{"formula": "rhombohedral MoSmN3", "sg": "R3c", "case": "(11-20) slab", "xc": "r²SCAN", "γ_surf [J m-2]": 1.3}
{"formula": "orthorhombic Bi2PdCs2", "sg": "Cmce", "case": "(100) slab", "xc": "r²SCAN+rVV10", "γ_surf [J m-2]": 0.3}